NdCuMgSe3 (neodymium copper magnesium selenide) (P21/m) by HSE06 (remark: 4f levels left out) → computed band gap Eg 1.44 eV